dissociation of Si2H6* into SiH3SiH2* and H* on the Si-terminated (112) surface of tetragonal MoSi2 precovered with 16.9 Si/nm², periodic surface cell of 1.24 square nanometres | rev-vdW-DF2 (remark: the layer has a lower arrangement that the search missed; the surface itself rearranges; counts from the reactant's rearranged layer) | Si-H distance in the transition state (breaking bond) 1.63 Å | magnitude of the transition state's imaginary frequency (rigid slab) 312 cm-1 | net Bader charge on the adsorbate in the transition state -0.12 e | zero-point correction to the forward barrier -0.08 eV
SiHCl3(ad) → SiCl3(ad) + H(ad) on Ni/Si-terminated NiSi(111) precovered with 2.6 × 10¹⁴ Si atoms/cm², periodic surface cell of 1.16 square nanometres | rev-vdW-DF2 | Si-H distance in the transition state (breaking bond) 1.63 Å | magnitude of the transition state's imaginary frequency (rigid slab) 111 cm-1 | net Bader charge on the adsorbate in the transition state -0.13 e | zero-point correction to the forward barrier -0.05 eV
H atom transfer from adsorbed SiH2N(CH3)2 to the Si-terminated CoSi2(111) surface, leaving SiHN(CH3)2* | rev-vdW-DF2 | Si-H distance in the transition state (breaking bond) 2.15 Å | magnitude of the transition state's imaginary frequency (rigid slab) 299 cm-1 | net Bader charge on the adsorbate in the transition state -0.43 e | zero-point correction to the forward barrier -0.09 eV
dissociation of adsorbed SiHBr3 into adsorbed SiBr3 and adsorbed H on the Si-terminated (021) surface of C49-TiSi2 (indexed with a < c < b) | rev-vdW-DF2 | Si-H distance in the transition state (breaking bond) 1.56 Å | magnitude of the transition state's imaginary frequency (rigid slab) 125 cm-1 | net Bader charge on the adsorbate in the transition state -0.19 e | zero-point correction to the forward barrier -0.05 eV